compound; space group; case; observed; functional; remark; hole effective mass (harmonic mean over directions) [m₀]
monoclinic ordered AlTe0.5Se0.25S0.25; Pm; +1% equibiaxial strain in (100), other strain components zero; -; LDA; -; 1.540
TlPbI3; Pm-3m; -; -; PW91; -; 0.120
monoclinic ordered W0.25Mo0.75STe; Pm; (001) in-plane biaxial strain of +3%; -; PBE; -; 0.897
MgY2S4; P-6m2; -; -; LDA; -; 1.638
orthorhombic F4 Mn1 Ni1; Cmmm; -; -; PBEsol; doubtful; 2.848
orthorhombic ordered Ba0.5Sr0.5Hf0.5Ti0.5O3; Pmmm; (100) in-plane biaxial strain of -2%; -; PBEsol; doubtful; 1.216
monoclinic Al2 B3 Ga1 N6; Cm; -0.75% axial strain in the [010] direction; -; vdW-DF-C09; doubtful; 0.785
Mg4Zn3O7; R-3m; R-3m order with 43% unlike pairs; -; vdW-DF2; -; 1.208
CsCuO2; Cmcm; +0.75% biaxial strain in the (001) plane; -; PBEsol; doubtful; 3.820
Ba2TiSnO6; P4/mmm; -; -; r2SCAN; doubtful; 1.451
zircon-type BiVO4; -; -; -; LDA; -; 0.743
tetragonal ordered Ba0.5Sr0.5HfO3; P4/mmm; -; -; r2SCAN; doubtful; 1.235
orthorhombic Hf2 K1 La1 O6; Pmm2; -; -; mBJ; doubtful; 2.323
InGaAl2O6; R3; -; -; PBEsol; doubtful; 1.666
β-cristobalite SiO2; Fd-3m; +3.6% axial strain in the [001] direction; -; PBEsol; doubtful; 1.365
hexagonal C2 Si1 Ti1; P6_3mc; ε = -4.5% along [1-100], all other strain components zero; -; GLLB-SC; -; 0.637
monoclinic ordered Zr0.5Ti0.5O2; Pc; keeping the HfZrO4 lattice; -; PBE; doubtful; 2.481
KScHf2O6; Amm2; -; -; r2SCAN; -; 1.754
trigonal ordered W0.5Mo0.5Se0.5TeS0.5; P3m1; (0001) in-plane biaxial strain of +1%; -; r2SCAN; -; 0.910
ScInGa2O6; Cm; +3% biaxial strain in the (001) plane; -; PBEsol; doubtful; 2.505
cubic PbZrO3; -; -; -; revPBE; doubtful; 1.663
orthorhombic Ge1 H3 Li1 O3; Pna2_1; -; -; r2SCAN+D3(BJ); -; 2.863
wurtzite CdS; P63mc; -; hole mass = 0.8 m_e (300 K); LDA; -; 0.275
tetragonal Na4 S4 Sn1; P-42_1c; -2% axial strain in the [110] direction; -; r2SCAN; -; 1.075